Computed values

A surface Hf atom (bonded to 4 O, and to O of the adsorbate; 0.8 Å below the adsorbate-free surface's top heavy atom) beside intact adsorbed CO on clean (001) face of HfO2 in the monoclinic phase (at a coverage of 0.95/nm²) was studied in PBEsol ΔSCF on r²SCAN+rVV10 geometries (remark: its lab check passed, but had no case like this; the surface is metastable, as it has a lower form; its calibration, in a metal, may not carry over; a bond of the surface opens; less sure for a transition metal in a compound), where its Hf 4f7/2 core ionization energy (relative to the vacuum level of the surface with no adsorbate, calibrated using one experimental peak) equals 21.87 eV.